DFT results

Compound, Space group, Theory, ΔE_f [eV/atom], lab value
BeAu2SiS4, "I222, #23", r2SCAN, -0.58, -
Zr2H3S2, "R-3m, #166", r2SCAN, -0.98, -
Ca2NiCoN2, "P42/mnm, #136", r2SCAN, -0.73, -
Ge7S8, Imm2, r2SCAN+D4, -0.29, -
Co3RhO6, R3, r2SCAN, -1.20, -
V2Mo2O11, C2, r2SCAN+U, -2.06, -
RuInGa2, P21/c, r2SCAN+rVV10, -0.33, -
HgCd3Sb3As2P3, "P1, #1", HSE06, -0.05, -
MgGa2O4, Pnma, r2SCAN, -2.27, -
(HXe)(BO), "R3m, #160", r2SCAN+rVV10, 0.36, -
α-germanium monosulfide, -, r2SCAN, -0.26, formation enthalpy = -69 kJ/mol (orthorhombic)
LiThSb2, "P4/nmm, #129", optB86b-vdW, -0.78, -
In2Ga3O6N, "R3m, #160", r2SCAN, -1.74, -
Ca3Al4, "Immm, #71", r2SCAN, -0.27, -
Na2Pd3B, "P6/mmm, #191", LDA, -0.19, -
Cs3Pt, "Pnma, #62", r2SCAN, 0.00, -
CuBeAuGeTe4, "I-4, #82", HSE06+D3, -0.15, -
Na4Cu2TiGeO8, P-1, r2SCAN+U, -1.91, -
Ti2Be3Si, "R-3m, #166", r2SCAN, -0.45, -
Ti2NbCN2, "P-3m1, #164", r2SCAN, -1.49, -
PtHf5Zr6S24, "P-31m, #162", HSE06+D3, -1.62, -
W2TeS3, "R3m, #160", r2SCAN+rVV10, -0.69, -
Sn2GeTe3, "Pnma, #62", r2SCAN, -0.17, -
BaLa2CoS5, I4/mcm, r2SCAN, -2.08, -
Cu2MgGeO4, "C2/m, #12", r2SCAN, -1.64, -
calcium pyrotantalate, "P21, #4", r2SCAN, -3.33, -
BiMnAuO5, Pbam, r2SCAN+U, -1.22, -
KTaSb2O6, "Pmm2, #25", r2SCAN, -2.12, -
GaGe2Si4As, "I-4, #82", r2SCAN, 0.01, -
Hf3ON3Cl, R-3m, r2SCAN, -2.24, -
Bi3NbO7, P21, HSE06, -1.67, -
Cd2AuInTe4, "I-42m, #121", r2SCAN+rVV10, -0.38, -